Crystal & Case & Functional & Remark & ΔG$_{rxn}$ at 25 °C [kJ/mol] \\
\hline
formation of CH$_{3}$COOH and SiF$_{2}$(OH)(GeH$_{3}$) from CH$_{3}$C(O)OOH and SiHF$_{2}$(GeH$_{3}$) in aqueous solution & undissociated species, c = 1 mol/L, pure H2O as implicit solvent only & LC-ωPBE-D3(BJ)/SMD//B3LYP-D4 & checked against only a few measurements & -457.2 \\
formation of SiHF(GeH$_{3}$)(SiH$_{3}$) and GeH$_{4}$ from HF and SiH(GeH$_{3}$)$_{2}$(SiH$_{3}$) in aqueous solution & undissociated species, c = 1 mol/L, pure H2O as implicit solvent only & ωB97M-V/C-PCM//B3LYP-D4 & checked against only a few measurements & -80.3 \\